DFT results

| compound | system | theory | remark | result |
|---|---|---|---|---|
| CoCl2* dissociation to CoCl* and Cl* on the Co/Si-terminated CoSi(100) surface at a preadsorbed Co coverage of 20.5 nm⁻² | 1.17 nm² cell | optB88-vdW//rev-vdW-DF2 | this method puts whole depositions too far uphill; it may split as it lands | energy change of the surface reaction, each species adsorbed on its own -0.07 eV |
| bare tetragonal SrTiO3(001), TiO2-ended | ordered monolayer of the carboxylic acid C7H6O2 (R-COOH → RCOO* + H*, R = phenyl, H* on a surface anion), 2.2 molecules per nm², 2 per cell | rev-vdW-DF2 | this kind of calculation missed its lab check | monolayer height, measured from the uncoated surface's highest atom to the molecules' highest atom with H omitted 6.3 Å |
| H-covered Ge(001)-2×1 | reaction SiH3(g) + H* → SiH4(g) (abstraction by a radical) at a surface Ge atom, 2.56 nm² cell | HSE06-D3(BJ)//r2SCAN+rVV10 with a ωB97M-V cluster correction | r2SCAN+rVV10 missed its lab check on barriers; no saddle was found | E_a,overall incl. desorption (largest energy increase from any state to a later one) 0.31 eV |
| reaction MoHCp(CO)3* + O* → MoH(CO)3* + cyclo[CH(O)CHCHCHCH]* on Mo(110) precovered with 11.4 O per nm² | 1.75 nm² cell | RPBE//rev-vdW-DF2 | the layer has a lower arrangement that the search missed; the barrier may be far too high, as the path may not begin at the reactant's lowest pose; only an estimate, as no saddle converged; the clean surface's cell may differ in width; the clean surface's value is doubtful | difference in gas-referenced transition-state energy between the covered and clean surfaces (covered − clean) 3.31 eV |